crystal & space group & case & functional & result \\
\hline
GdLiO2 & R-3m & - & r2SCAN meta-GGA & frequency of the lowest Γ-point optical mode (negative values denote imaginary frequencies) 120.7 cm⁻¹ \\
SnHgAu$_{2}$SSe$_{3}$ & Cm & - & PET-OMAD-S (machine-learned potential) & frequency of the lowest Γ-point optical mode (negative values denote imaginary frequencies) 28.02 cm⁻¹ \\
cubic TaRhNi$_4$ & F$\bar{4}$3m & biaxially strained by +0.75% in the (001) plane & r2SCAN meta-GGA & frequency of the lowest Γ-point optical mode (negative values denote imaginary frequencies) 115.3 cm⁻¹ \\
Sn2Ge5Si & P3m1 & - & DFT (PBEsol) & frequency of the lowest Γ-point optical mode (negative values denote imaginary frequencies) 39.74 cm⁻¹ \\
Cd3Zn3S2Se4 & P3m1 & +1.6% uniaxial strain along [1-100] & HSE06 hybrid DFT & frequency of the lowest Γ-point optical mode (negative values denote imaginary frequencies) 25.86 cm⁻¹ \\
Pd2HgCu3 & P4/mmm & - & HSE06 hybrid DFT & frequency of the lowest Γ-point optical mode (negative values denote imaginary frequencies) 75.16 cm⁻¹ \\
Na3TeF & Pm-3m & - & WC & frequency of the lowest Γ-point optical mode (negative values denote imaginary frequencies) 102.2 cm⁻¹ \\
hexagonal CaAgSb & P6$_3$mc & - & r2SCAN meta-GGA & frequency of the lowest Γ-point optical mode (negative values denote imaginary frequencies) 63.03 cm⁻¹ \\
Hg5S2Se2Te & Imm2 & - & PET-MAD-S 1.6 (machine-learned potential) & frequency of the lowest Γ-point optical mode (negative values denote imaginary frequencies) 17.09 cm⁻¹ \\
cubic MgSnF$_6$ & Fm$\bar{3}$m & - & DFT-LDA & frequency of the lowest Γ-point optical mode (negative values denote imaginary frequencies) -89.90 cm⁻¹ \\
monoclinic Cu$_3$Zr$_2$TiN$_6$ & C2/m & - & DFT (PBEsol) & frequency of the lowest Γ-point optical mode (negative values denote imaginary frequencies) -91.13 cm⁻¹ \\
MgPbSn4Se6 & P2/m & +2.4% shear strain between [001] and [010] & SevenNet-l3i5 (machine-learned potential) & frequency of the lowest Γ-point optical mode (negative values denote imaginary frequencies) -32.67 cm⁻¹ \\
monoclinic SrPbMgO$_2$ICl & Cm & in the SrPbCdO$_2$ICl lattice & DFT (PBEsol) & frequency of the lowest Γ-point optical mode (negative values denote imaginary frequencies) 52.51 cm⁻¹ \\
SrCaO2 & I41/amd & - & rigid-ion Morse (force field) & frequency of the lowest Γ-point optical mode (negative values denote imaginary frequencies) 109.9 cm⁻¹ \\
rhombohedral InGeTe$_2$ & R$\bar{3}$m & (0001) in-plane biaxial strain of +3%, no out-of-plane cell relaxation & HSE06 hybrid DFT & frequency of the lowest Γ-point optical mode (negative values denote imaginary frequencies) -47.00 cm⁻¹ \\
cubic KAg$_3$ZrSe$_4$ & P$\bar{4}$3m & - & HSE06 hybrid DFT & frequency of the lowest Γ-point optical mode (negative values denote imaginary frequencies) 39.21 cm⁻¹ \\
orthorhombic Ru$_3$PtAl$_4$ & Pmmm & - & HSE06 hybrid DFT & frequency of the lowest Γ-point optical mode (negative values denote imaginary frequencies) 98.25 cm⁻¹ \\
AlB2-type NbB2 & P6/mmm & +1.6% biaxial strain in the (10-10) plane & vdW-DF3-opt2 & frequency of the lowest Γ-point optical mode (negative values denote imaginary frequencies) 383.3 cm⁻¹ \\
TaB & Cmcm & -0.8% biaxial strain in the (001) plane & DFT (PBEsol) & frequency of the lowest Γ-point optical mode (negative values denote imaginary frequencies) 175.6 cm⁻¹ \\
K2HfF4BrCl & Cm & at 6 GPa & r2SCAN meta-GGA & frequency of the lowest Γ-point optical mode (negative values denote imaginary frequencies) 61.99 cm⁻¹; average ε$_∞$ 2.671; directionally averaged long-wavelength refractive index 1.634 \\
Hf2Mn & I4/mmm & - & r2SCAN meta-GGA & frequency of the lowest Γ-point optical mode (negative values denote imaginary frequencies) 91.76 cm⁻¹ \\
tetragonal KAlO$_3$ & P4mm & - & HSE06 hybrid DFT & frequency of the lowest Γ-point optical mode (negative values denote imaginary frequencies) 118.5 cm⁻¹ \\
hexagonal LiBeAs & P6$_3$mc & - & PET-MAD-S 1.6 (machine-learned potential) & frequency of the lowest Γ-point optical mode (negative values denote imaginary frequencies) 148.2 cm⁻¹ \\
monoclinic TlHfS$_2$Cl & P2$_1$/m & uniaxially strained by -1.5% along [010] & DFT (PBEsol) & frequency of the lowest Γ-point optical mode (negative values denote imaginary frequencies) 26.62 cm⁻¹ \\